CCSD(T)//PBE0-D3(BJ) gives the gas-phase reaction ZnH2 + HF → ZnHF + H2 (remark: not checked against measurements; the barrier from the reactants' complex may be much higher) a one-step activation enthalpy at 298 K relative to the separated reactants of 31.8 kJ mol⁻¹.
LAK on r2SCAN geometries gives a Ga atom (bonded to 4 O; 3.47 Å from the defect) at interstitial H (charge +1; as a hydroxyl; nearest metals Zn at 2.6 Å, In at 2.6 Å, In at 2.8 Å, Zn at 2.8 Å and Ga at 3.0 Å) in amorphous In-Ga-Zn oxide (In:Ga:Zn = 1:1:2) (remark: such values missed their lab check; a learned potential made the glass; the sign means little, as η is near 1) a ⁷¹Ga quadrupole coupling constant (C_Q) of -14.8 MHz.
RPBE on rescaled rev-vdW-DF2 geometries predicts that Si substituting for one Al atom in the outermost atomic layer of Al-terminated NiAl(100) (remark: the same calculation in rev-vdW-DF2 missed its lab check on pure metals; the clean slab may be magnetic) has a substitution energy of Si for Al relative to bulk Si and bulk Al of 0.30 eV.
LAK on r2SCAN geometries predicts that an O atom (bonded to 2 In and 1 Ga at 1.84 to 2.12 Å) in amorphous InGaZnO_x (In/Ga/Zn molar ratio 4/2/3) (pristine, quenched model 5) (remark: such values missed their lab check; a learned potential made the glass) has an oxygen-17 quadrupolar coupling C_Q of 4.42 MHz.
HSE06+rVV10 on r2SCAN+rVV10 geometries predicts that single Sc atom on freestanding monolayer h-BN with one B vacancy (remark: the same calculation in r2SCAN+rVV10 missed its lab check) has an E_ads at the most favorable site, referenced to the isolated atom, positive for binding of 11.75 eV, an energy of the transition state for crossing the sheet, with the free atom as zero of -9.65 eV, a most favourable site energy, adatom on the perfect sheet taken as zero of -11.46 eV and a transition-state energy for passing through the sheet, relative to an adatom on the pristine sheet of -9.36 eV.
ωB97M-V/SMD//B3LYP-D4 predicts that the first transition state in the aqueous cleavage of the Si-H bond of Si(AsH2)(SiH3)(OH)-H (a cluster model of silicon with arsenic) by HF2⁻ (3 further explicit waters, etchant at 1 mol/L, associative path; at this point: Si-F forms) has a Si-H Wiberg bond order (bond to the leaving group) of 0.88, an IAO atomic charge at the Si centre of 0.88 e, a leaving H atom charge (IAO) of -0.18 e and a Si-F Wiberg bond order (forming bond) of 0.21.
PBEsol (partly with r2SCAN force constants) + T-matrix and Boltzmann transport gives Mo on B's site in BN (F-43m) (charge +1, 2 unpaired electrons, no free-carrier scattering, 1e20 defects/cm³) (remark: the same calculation in r2SCAN missed its lab check on dopants that give free carriers; the defect's scattering is probably a little low; leaves out scattering by the defect's spin or reorientation; from a small supercell, whose images affect the defect strongly) a mean phonon scattering rate at 3 THz due solely to defect-induced IFC changes of 0.72 ns⁻¹, a mean phonon scattering rate at 4 THz due solely to defect-induced IFC changes of 2.7 ns⁻¹, a mean phonon scattering rate at 6 THz due solely to defect-induced IFC changes of 28 ns⁻¹, a mean phonon scattering rate at 8 THz due solely to defect-induced IFC changes of 330 ns⁻¹, a mean phonon scattering rate at 12 THz due solely to defect-induced IFC changes of 140 ns⁻¹ and a mean phonon scattering rate at 16 THz due solely to defect-induced IFC changes of 120 ns⁻¹.
DFT-r2SCAN gives an Ar interstitial defect (Ar_i) in monoclinic Ga2O3 (remark: the guest may have taken a host atom's site) a Bader charge of the Ar atom in charge state +2 of -0.01 e.
RPBE//r2SCAN+rVV10 predicts that the ligand transfer F* + TiCl4 → Cl* + TiFCl3, which hands Cl to a top Al atom (originally bonded to 6 F) on α-AlF3(01-12) at its sixfold-coordinated site (1.92 nm² supercell) (remark: not checked against measurements) has a ΔE_ads before reaction (negative if bound) of 0.08 eV, a reaction energy at infinite separation of both reactants and products of 0.17 eV, an energy of the adsorbed products relative to the separated reactants, before desorption of 0.24 eV and a desorption energy (E_des) of the gas-phase product of -0.07 eV.
RPBE predicts that FeB-type HfSi (remark: not checked against measurements) has a specific Sharvin conductance, (111) plane of 0.240 ×10¹⁵ S/m² and a mean ballistic G/A, averaged over all planes of 0.236 ×10¹⁵ S/m².
transition-state theory on r2SCAN+rVV10 predicts that the reaction Ru(PhEt)(Et-chd) → Ru(PhEt)* + Et-chd* (Ru(PhEt)(Et-chd) = (1-ethyl-1,4-cyclohexadiene)(ethylbenzene)ruthenium) at a full inhibitor layer of butylphosphonic acid (bound by BuPO3H2 → PC4H10O3* + ½ H2; 5.6 per nm²) on bare TiN(100) (1.78 nm² cell, gas at 10 Pa) (remark: not checked against measurements; a structure isn't fully relaxed; a surface atom is drawn up, over an unknown barrier; from a constrained structure, not a true saddle; its electronic state is in doubt; with estimated vibrations) has a log10 of the pre-exponential factor for the reaction from the adsorbed state in s⁻¹ at 250 °C of 13.9 and a log10 of the rate constant from the adsorbed state in s⁻¹ at 250 °C of -90.3.
RPBE on rescaled rev-vdW-DF2 geometries predicts that a single Ga_Al defect 2.3 Å beneath the Al-terminated (001) surface of θ-CuAl2 (remark: the same calculation in rev-vdW-DF2 missed its lab check on pure metals) has a substitution energy of Ga for Al (Ga referenced to gas-phase GaH3 minus 3/2 H2, Al to solid Al) of -0.98 eV and a segregation energy ΔE_seg referenced to a like site 4.7 Å beneath the surface (negative values favour this site) of 0.00 eV.
DFT-PBEsol gives the perovskite modification of LaLuO3 ((001) film, +2% epitaxial strain, P21/m phase, pseudocubic a ≤ b, monodomain, at constant strain and T = 0 K) (remark: not checked against measurements) an orientationally averaged static dielectric constant of 34.5, a static relative permittivity along the film normal of 26.4, an ε_s along a of 35.5, a b-axis static k value of 41.6 and a static ε_r along c of 26.3.
PBEsol on rescaled r2SCAN geometries (VASP) gives C-site P at the (111) ISF in cubic SiC (F-43m) (charge state +1) (remark: not checked against measurements; uncertain by about 0.01 eV from the potential step across the fault) a dopant segregation energy at the site closest to the fault plane, taken from the side of the polar fault with the lower dopant energy, negative values meaning segregation is favored of 0.145 eV and a minimum segregation energy over sites near the planar fault, for the side of the polar fault on which the defect has the lower energy, negative if bound to the fault of -0.033 eV.
PBEsol on r2SCAN geometries predicts that the model's 29 Ta atoms bonded to six N in the electrode in a stack of amorphous HfO2 film with TaN(001) top and bottom electrodes and 4.8 × 10¹⁴ cm⁻² of extra oxygen (remark: atoms' shifts narrowly missed their lab check; one small model of the interface; the stack has a lower, rebuilt form) has an initial-state ⟨ΔE_B⟩ of Ta 4f referenced to the mean line inside the electrode of -0.04 eV, a minimum initial-state Ta 4f core-level shift relative to the mean line inside the electrode of -0.35 eV and a highest tantalum 4f core-level binding-energy shift (initial state) from the average over the interior of the electrode of 0.29 eV.
rev-vdW-DF2 on r2SCAN+rVV10 geometries gives single platinum adatom on an unsupported perfect monolayer of h-BN (remark: not checked against measurements) a through-sheet diffusion barrier from where the atom lands of 5.51 eV.
HSE06 on r2SCAN geometries predicts that an In atom (bonded to 6 O at 2.07 to 2.45 Å) in amorphous indium gallium oxide with an atomic In:Ga ratio of 1:1 (pristine, quenched model 2) (remark: such values missed their lab check, which had only other elements; a learned potential made the glass) has a quadrupole coupling constant C_Q of ¹¹⁵In of -245 MHz.
DFT-PBEsol gives the band of the rock of CH3 bonded to Si (mixed with the bend of NH bonded to two Si; the 3rd highest in wavenumber of 3 such; 2 modes per cell) at the reacting site after the step N-H* + SiMe3Cl → N-SiMe3* + HCl on (0001)-oriented β-Si3N4 with 6.0 NH2 and 6.0 NH surface species per nm² (1.5 nm² surface cell) (remark: such values missed their lab check in r2SCAN+rVV10; the product may have lower forms; less sure, as it couples to atoms that were held) an intensity-weighted mean harmonic frequency of 656 cm-1.
RPBE//rev-vdW-DF2 predicts that the reaction MoOCl4* + Si* → MoOCl3* + SiCl* on Si-terminated Mo3Si(110) (remark: this method puts whole depositions too far uphill) has a reaction energy at infinite separation of the adsorbed species of -0.32 eV.
HSE06 on r2SCAN geometries predicts that Ga-site Ti at an a-type TED in hexagonal GaN (P63mc) (Burgers vector 1/3⟨11-20⟩, line along [0001], glide plane (1-100), core structure: 5/7 ring, one defect per 10.4 Å of line) (remark: not checked against measurements) has a ground-state charge of the core-segregated defect, Fermi level 51% of the gap above the valence band edge of 1 e, a ground-state charge of the defect in bulk material away from the dislocation, Fermi level 51% of the gap above the valence band edge of 1 e, a (+1/0) transition level above the bulk valence band maximum for the defect at the dislocation core of 1.70 eV, a (0/-1) transition level above the bulk valence band maximum for the defect at the dislocation core of 2.26 eV and a charge transition level ε(+1/0) in the bulk, relative to the VBM of 2.94 eV.
r2SCAN+rVV10 predicts that the reaction Ga-O + HF → Ga-F + H-O of one molecule with one Ga-O bond in amorphous phase of InGaZnO4 (at one 1.89 Å bond picked for a low product, with the attacked Ga bonded to 5 O, and the leaving O to 2 Ga and 1 Zn at angles of 96° and 149° to the bond, in the product) (remark: a learned potential made the glass; other bonds change too; the molecule falls apart with no barrier; the attacked bond doesn't fully break) has an interatomic distance from the attacked Ga center to the leaving-group O of 2.11 Å, a d(Ga–F) between the attacked atom and the F from the molecule of 2.10 Å, a separation between the incoming molecule's F and the transferred H of 3.37 Å and a d(O_leaving–H_transferred) of 1.01 Å.
HSE06-D3(BJ)//r2SCAN+rVV10 predicts that the reaction [C4H9S]* + MoO2Cl2 → Cl* + [C4H9S]MoO2Cl at a full inhibitor layer of butanethiol (bound by BuSH + OH* → C4H9S* + H2O; 4.1 per nm²) on amorphous WO3 with an OH density of 4.1 nm⁻², as a model of native W oxide (surface cell area 1.46 nm²) (remark: not checked against measurements; from a constrained structure, not a true saddle; one patch of a glass that a learned potential made) has a transition-state energy relative to the separated reactants of 0.31 eV and an energy barrier with respect to the adsorbed state of 1.18 eV.
ωB97M-V//ωB97X-D3(BJ) predicts that the gas-phase dissociation TiCl(OMe)3⁻ → Ti(OMe)3 + Cl⁻ (remark: not checked against measurements) has a dissociation energy at 0 K of 1.68 eV.
DFT-r2SCAN predicts that a vacant Al site on the Al-terminated (110) facet of CuAl in the C2/m structure (ideally cleaved surface, lowest-energy termination, cell angle β = 125°) (remark: not checked against measurements; a lower form of the defect may exist; this ideal face wouldn't be stable in equilibrium; the path runs obliquely to this direction) has a jump attempt frequency across [1-10] in Vineyard's harmonic transition state theory of 46 THz and an unstable-mode frequency at the saddle point, across [1-10] (magnitude) of 2.1 THz.
r2SCAN+rVV10 gives erbium-doped tetragonal HfO2 (space group P42/nmc) with Er on 12.5% of its cation sites and compensating vacancies on 3.12% of its O sites (fully relaxed, single Hf28Er4O62 SQS) (remark: the tetragonal cell is distorted, and is tetragonal only on average) a V per cation of 33.31 Å3.
DFT-HSE06 gives Co migration by the interstitial mechanism in α-Al2O3 (R-3c) (path: the lowest for long-range travel within one plane, charge +1) (remark: the supercell may bias an open shell's anisotropy; not checked against measurements) a strain derivative of the migration barrier for biaxial strain in the (001) plane (tensile positive) of -72 meV/%, a (∂E_m/∂ε)_min over orientations, uniaxial stress along [100], tension positive of -81 meV/% and a maximum strain derivative of the migration barrier over orientations, uniaxial stress along [100] (tensile strain positive) of 13 meV/%.
PBE0-D3(BJ)/SMD//B3LYP-D4 gives the aqueous cleavage of the Si-N bond of SiF3-NHSiH3 (a cluster model of silicon nitride) by NH2OH (by its O) (3 further explicit waters, etchant at 1 mol/L, associative path) (remark: this method missed its lab check) a Gibbs energy change ΔG for forming the prereaction complex from the separated reactants at 25 °C of 24.3 kJ mol⁻¹, a G(first intermediate, adduct) − G(separated reactants) at 25 °C of 19.4 kJ mol⁻¹, a ΔG of TS2 vs. separated reactants (H transfer, 25 °C) of 24.1 kJ mol⁻¹, a G(INT2, adduct) − G(separated reactants) at 25 °C of -15.9 kJ mol⁻¹, a relative Gibbs energy of the third transition state (Si-O bond formation, 25 °C, separated reactants = 0) of 26.3 kJ mol⁻¹ and a Gibbs free energy change for forming the third intermediate (adduct) from the isolated reactants at 25 °C of 14.6 kJ mol⁻¹.
HSE06+rVV10 on r2SCAN+rVV10 geometries predicts that one Ru atom on free-standing monolayer InSe with one Se vacancy in the upper face (remark: not checked against measurements; a trap on the path costs more to leave; from below, a trap on the path costs more to leave; assumes that the spin changes freely; leaving the opening costs more) has a ΔE‡ for downward passage through the sheet, relative to the landing site on the upper face of 1.80 eV and an out-of-plane diffusion barrier across the sheet from the bottom side, from the landing site of 0.02 eV.
r2SCAN+rVV10 predicts that w-GaN:Gd with Gd at 8.33% of cation sites (stress-free, single Ga44Gd4N48 special quasirandom structure, collective polarization reversal through the hexagonal-BN-like intermediate) (remark: this method missed its lab check; real films switch at far lower fields) has a homogeneous-switching coercive field from the path's steepest slope, forward of 36.5 MV/cm and an E_c,int from the path's maximum slope, backward direction of 36.4 MV/cm.
ωB97M-V//ωB97X-D3(BJ) predicts that Br⁺ fragment ion production via e⁻ + TiCl2Br → TiCl2 + Br⁺ + 2e⁻ in the gas phase (remark: not checked against measurements) has an E_th (thermochemical, 0 K) of 15.34 eV.
rev-vdW-DF2//r2SCAN+rVV10 predicts that the reaction Zn* + 2 F* + 2 Sn(acac)2(g) → Zn vacancy + Zn(acac)2(g) + 2 SnF(acac)(g) at a top Zn atom (originally bonded to 5 F) on ZnF2(110) (1.65 nm² supercell) (remark: r2SCAN+rVV10 missed its lab check on which materials etch) has an overall ΔE per removed atom of 1.78 eV.
r2SCAN+rVV10 gives the reaction Ru(EtCp)* + H2 → RuH* + EtCpH on amorphous TiO2 substrate (OH density 4.1/nm²) after the Ru(EtCp)2 precursor chemisorbs on O-H* and loses one ligand as EtCpH to leave O-Ru(EtCp)* (surface cell area 1.46 nm²) (remark: one patch of a glass that a learned potential made; the saddle may be that of another motion) a d_TS(H–C) of the bond formed in the reaction of 1.17 Å, a d_TS(Ru–H) of the bond formed in the reaction of 1.65 Å, a H-H separation in the transition state, bond broken in the reaction of 3.19 Å and a lower bound for the imaginary normal-mode frequency of the first-order saddle point of 1259 cm-1.